| compound | symmetry | case | theory | result |
|---|---|---|---|---|
| V₂FeIr | P4/nmm, #129 | - | r2SCAN | ΔH_f -0.33 eV per atom |
| TaCoSi₂ | Cmcm, #63 | - | r2SCAN | mass density 9.62 g/cc; energy relative to competing phases 41 meV/atom; crystal binding energy relative to isolated atoms 6.02 eV per atom; D(E_F) 0.46 per eV per atom |
| Cr6Ga3CN2 | Cmcm | - | PBEsol+DMFT at 600 K with a fixed double counting | smaller of the magnetic-ion shares of the valence and conduction band edge states in DMFT, taken as 0 when no gap exists or a wide band sets it 0.00 % |
| NiPtGeO₅ | P1, #1 | - | r²SCAN+U | ΔH_f -1.25 eV per atom |
| V₂SiO₆ | C2/m, #12 | - | r²SCAN+U | average volume per atom 11.7 Å³/atom |
| LiRhSn | P63/mmc | - | r²SCAN+DMFT at 600 K with a fixed double counting, paramagnetic | DMFT spectral gap in the paramagnetic state 0.0 eV; DMFT mass enhancement 1/Z 1.10; γ per formula unit (DMFT) 2.9 mJ/(mol K²); maximum DMFT instantaneous local moment √⟨m_z²⟩ 1.08 μ_B; maximum single-axis long-lived local moment of the paramagnetic phase from DMFT 0.00 μ_B |
| ScFeSi | Pnma | double counting: fixed, bands: pbesol, kelvin: 600 | PBEsol+DMFT at 600 K with a fixed double counting, paramagnetic | DMFT spectral gap in the paramagnetic state 0.0 eV; DMFT mass enhancement 1/Z 2.40; γ per formula unit (DMFT) 21.3 mJ/(mol K²); maximum single-axis long-lived local moment of the paramagnetic phase from DMFT 1.10 μ_B; maximum DMFT instantaneous local moment √⟨m_z²⟩ 2.03 μ_B |
| SrHo2Te4 | P2/m | - | r²SCAN+rVV10 | ΔH_f -1.75 eV per atom |